Simulation summary

VW4Pb (I4/mmm) by r²SCAN (remark: the magnetic order is undecided) → largest atomic moment 1.47 μB, magnetisation 0.00 T, size of the spin polarisation at Fermi level 0.00 %, lead of parallel spins over the best other order -0.7 meV per magnetic atom